Simulation summary

MgZrAgSn (Pmmm)
functional: DFT (r2SCAN)
average Bader volume of Mg: 6.7 Å3
average Bader volume of Zr: 18.1 Å3
average Bader volume of Ag: 26.6 Å3
average Bader volume of Sn: 30.4 Å3

PdAu₆Sn (Amm2)
functional: DFT (r2SCAN)
average Bader volume of Pd: 16.3 Å3
average Bader volume of Au: 18.2 Å3
average Bader volume of Sn: 16.4 Å3

Rb₃InSe₃ (C2/m)
functional: r2SCAN+rVV10
electric field gradient Vzz at In: 10.4 ×10²¹ V/m²
quadrupole asymmetry parameter for indium: 0.63
modulus of the indium nuclear quadrupole coupling e²Qq/h: 194 MHz
position of the highest-frequency peak in the indium NQR spectrum: 31.3 MHz

Ra2PdO3 (Immm)
functional: r2SCAN shifted to the HSE06 gap
computed E_onset − Eg: 1.46 eV
E_onset (direct absorption, α = 10/μm): 3.31 eV
α_direct at λ = 589 nm: 0.0062 per μm
photovoltaic efficiency limit of a 0.5 μm film from direct optical transitions: 3.2 %

LuCoSi (Pnma)
functional: DFT (r2SCAN)
remark: metallic, and in good metals electrons carry most of the heat
bulk modulus divided by modulus of rigidity: 1.58
speed of sound (longitudinal): 4.93 km s⁻¹
transverse speed of sound: 2.89 km s⁻¹
average sound velocity: 3.20 km s⁻¹
Debye temperature: 381 K
minimum lattice thermal conductivity: 0.95 W/mK

GdCo₂SiC (Cmcm)
functional: DFT (r2SCAN)
heat of formation: -0.5 eV/atom

Cs₂In₆Ge₃Te₁₄ (P-3m1)
functional: hybrid DFT (HSE06)
computed smallest direct band-gap energy Eg,dir: 1.42 eV
computed band gap with SOC: 1.13 eV
computed lowest direct bandgap including spin-orbit interaction: 1.26 eV

Cs₄K₃Au₃O₂ (Immm)
functional: DFT (r2SCAN)
shortest K–O distance: 2.64 angstrom
shortest Cs–O distance: 2.76 angstrom
shortest Cs–Au distance: 3.65 angstrom

Mg₅AgZn₂ (I4/mcm)
functional: DFT (r2SCAN)
R(450 nm): 85 %
R(550 nm): 86 %
R(633 nm): 86 %
R(650 nm): 87 %

La2PtO2 (I4/mmm)
functional: DFT (r2SCAN)
E_coh with spin-orbit coupling: 6.44 eV/atom

Li₆Ir₂Ga (R-3m), 193Ir Mössbauer spectroscopy
functional: DFT (r2SCAN)
Ir Mössbauer isomer shift with respect to iridium metal: 1.26 mm/s

Y₇Rh₂Pd₂ (Imm2)
functional: DFT (r2SCAN)
magnetization M: 0.1 μB/atom